r2SCAN on HSE06 geometries gives the tantalum-barium pair (Ta_Hf–Ba_Hf) in monoclinic HfO2 (P2_1/c) (charge -2, spin 1/2, about C1 symmetry, nucleus: Hf with 7 O at 2.04 to 2.24 Å, 4.02 Å from the atom with the most spin) (remark: hardly checked against measurements for such a metal; the isotropic part lacks core polarization) a Hf-177 isotropic HFCC of 5.60 MHz and a dipolar ¹⁷⁷Hf hyperfine coupling constant T (A∥ = a_iso + 2T) of 0.45 MHz.